DFT results

Crystal, Method, Remark, Total thermal conductivity (600 K) [W/(m K)]
amorphous W65Al19Ni16, r2SCAN, a learned potential made the glass; some cells are partly ordered; this method failed its lab check, 9.77